DFT results

formula & space group & system & method & result \\
\hline
SnRh2Y & I4/mmm, no. 139 & under +4.5% shear between [110] and [001] & r2SCAN & lowest optical phonon frequency at Γ (imaginary shown as negative) 111.0 cm-1 \\
MoW2Nb3 & P2/m, no. 10 & - & WC & density of states within about 0.2 eV of the Fermi energy 0.619 states/eV per atom \\
InPdMg5 & P4/mmm, no. 123 & - & PBEsol & resistivity ρ at 300 K 7.0 micro-ohm cm \\
InV2 & I4/mmm, no. 139 & - & r2SCAN+SOC & V/N 15.9 A^3/atom \\
NaSr2O2Br & R-3m, no. 166 & - & HSE06 & calculated band gap E_g 3.39 eV \\
ZrHf3C2N2 & Cmmm, no. 65 & - & mBEEF & density of states within about 0.2 eV of the Fermi energy 0.222 states/eV per atom \\
Ni8VNb3 & Immm, no. 71 & - & PET-OMat-S (machine-learned potential) & Debye temperature from elastic constants 356.7 K \\
NbAsS & Immm, no. 71 & - & PBEsol & ΔE_f -0.77 eV/atom \\